First-principles data

| formula | case | method | formation enthalpy [eV] |
|---|---|---|---|
| brannerite-type V2MgO6 | neutral v_O, site 4i at 0.35 0 0.89, O-rich | DFT-r2SCAN | 3.46 |